DFT results

| Crystal | Symmetry | System | Theory | Remark | Result |
|---|---|---|---|---|---|
| HfZrSi4C6 | Cm | +2% biaxial strain in the (001) plane, other dimensions held | HSE06 | - | electron effective mass m* 0.34 m₀ |
| Pb2Mg6Se4Te3S | Fmm2 | - | HSE06 | - | calculated band gap 1.9 eV |
| WMoPAs3 | Cm | - | PBEsol | - | E$_f$ -0.3 eV per atom |
| tetragonal Ag$_6$SbTa | P4/mmm | - | optB86b-vdW | doubtful: it includes the strain energy of another functional's geometry | E$_f$ 0.3 eV per atom |
| tetragonal CsFeSb | P4/nmm | - | r²SCAN+rVV10 | - | N(E) within ~0.2 eV of E$_F$ 0.618 states/eV per atom; max. atomic spin moment m$_s$ 2.847 Bohr magnetons |
| Ta2MoWSi2C6 | Cm | -1.2% biaxial strain in the (001) plane | HSE06 | - | atomic volume 12 Å^3/atom |
| orthorhombic Ag$_2$Al$_6$IrNi | Amm2 | - | PET-OMat-S (machine-learned potential) | - | minimum optical phonon frequency ω$_{min}$ at the Γ point (imaginary modes negative) -79.20 cm⁻¹ |
| C9H9NO2 | P-1 | +2.4% biaxial strain in the (001) plane | r²SCAN+D3(BJ)-ATM | doubtful | electron effective mass m* 1.61 m₀ |